DFT results

Task: estimate the optB88-vdW//rev-vdW-DF2 result for the reaction SiH2I2* → SiH2I* + I* on Si-terminated IrSi(011) (axes b < a < c) precovered with 7.6 Si per nm² (1.57 nm² cell) (remark: the same calculation in rev-vdW-DF2 missed its lab check on clean surfaces' barriers; DFT didn't follow the whole path).
Answer: activation barrier from the adsorbed reactant 0.12 eV and energy of the transition state relative to the gas-phase reactant -0.58 eV

Q: What does RPBE//rev-vdW-DF2 give for the reaction Cu(P(CH3)3)(Cp)* → Cu(Cp)* + P(CH3)3* on Al-terminated θ-CuAl2(001) precovered with 6.0 C2H5 per nm² (1.83 nm² cell) (remark: the surface itself rearranges; it may split as it lands; the layer rearranges into a higher form than its reference, and a lower one may exist; the search may have missed a lower arrangement of the layer; getting through the layer probably has a higher barrier; the reactant is unbound in this method, so this means little)?
A: The activation barrier from the adsorbed reactant is 3.31 eV.

Q: What does RPBE//rev-vdW-DF2 give for the splitting of surface-bound Al(CH3)2Cl into adsorbed Al(CH3)2 and one chlorine adatom on the aluminum-terminated (100) face of RuAl precovered with 13.0 fluorine atoms per square nanometer (1.07 nm² cell) (remark: the surface itself rearranges; the layer rearranges into a higher form than its reference, and a lower one may exist; an adsorbed state may be short-lived)?
A: The activation barrier from the adsorbed reactant is 0.45 eV.

Task: estimate the rev-vdW-DF2 result for the reaction TiCl4* → TiCl3* + Cl* on Al-terminated γ-TiAl(110) precovered with 3.7 CH3CH(CH2)CH3 per nm² (1.37 nm² cell) (remark: this method missed its lab check on clean surfaces' barriers; the layer rearranges into a higher form than its reference, and a lower one may exist; the barrier may be too high, as the path starts above the reactants' lowest state; the surface itself rearranges; may include a further rebuilding of the surface).
Answer: activation barrier from the adsorbed reactant 0.38 eV

Task: estimate the RPBE//rev-vdW-DF2 result for H2O* → OH* + H* on Si-terminated HfSi(210) (b < c < a).
Answer: activation barrier from the adsorbed reactant 0.61 eV and energy of the transition state relative to the gas-phase reactant 0.02 eV

Q: What does optB88-vdW//rev-vdW-DF2 give for CH3CCHC* dissociation to CH2CCHC* + H* at the (100) surface of iridium (remark: the same calculation in rev-vdW-DF2 missed its lab check)?
A: The activation barrier from the adsorbed reactant is 0.83 eV.

Task: estimate the rev-vdW-DF2 result for the reaction SiH2Cl2* → SiH2Cl* + Cl* on Co/Si-terminated CoSi(100) precovered with 3.4 CO per nm² (1.17 nm² cell) (remark: this method missed its lab check on clean surfaces' barriers; the barrier may be too high, as the path starts above the reactants' lowest state).
Answer: activation barrier from the adsorbed reactant 0.65 eV, reverse activation barrier from the separately adsorbed products 0.90 eV and energy of the transition state relative to the gas-phase reactant -1.11 eV

Task: estimate the optB88-vdW//rev-vdW-DF2 result for the formation of SiH2N(C(CH3)(NCH(CH3)2))(CH(CH3)2)* and H* from SiH3N(C(CH3)(NCH(CH3)2))(CH(CH3)2)* on the NiSi(111) surface terminated by Ni and Si atoms (remark: the same calculation in rev-vdW-DF2 missed its lab check; a lower, chelated state may have been missed).
Answer: activation barrier from the adsorbed reactant 0.33 eV

Task: estimate the rev-vdW-DF2 result for the reaction HI* → H* + I* on Rh(111) precovered with 1.9 (MeCp) per nm² (1.57 nm² cell) (remark: this method missed its lab check on clean surfaces' barriers; a bond is so stretched that an adsorbate may be little more than its pieces; includes a transfer of charge that depends on the cell, and is probably overstated; the saddle is mainly another motion than the bond's breaking).
Answer: activation barrier from the adsorbed reactant 0.10 eV

Q: What does rev-vdW-DF2 give for the reaction HCOOH* → COOH* + H* on Mo(110) precovered with 2.3 (Cp) per nm² (1.75 nm² cell) (remark: this method missed its lab check on clean surfaces' barriers; the barrier may be too high, as the path starts above the reactants' lowest state)?
A: The activation barrier from the adsorbed reactant is 0.35 eV.

Task: estimate the optB88-vdW//rev-vdW-DF2 result for the reaction Hf(HCl)Cp(NH)Cl2* → HfCp(NH)Cl2* + HCl* on Hf/N-terminated HfN(100) (remark: the same calculation in rev-vdW-DF2 missed its lab check; an adsorbate's ring lies on the surface, and has nearly left its metal; the barrier may be far too high, as the path may not begin at the reactant's lowest pose; only an estimate, as no saddle converged; a reactant or product has no intact minimum).
Answer: activation barrier from the adsorbed reactant 0.52 eV

Q: What does r2SCAN+rVV10//rev-vdW-DF2 give for SiHCl3* dissociation to SiCl3* + H* over Si-precovered, Si-terminated NiSi2(111) (15.6 adatoms/nm²) (1.15 nm² cell) (remark: the same calculation in rev-vdW-DF2 missed its lab check on clean surfaces' barriers)?
A: The activation barrier from the adsorbed reactant is 0.78 eV, the energy of the transition state relative to the gas-phase reactant is 0.42 eV and the energy of the transition state less that on the clean surface, both relative to the gas is 0.22 eV.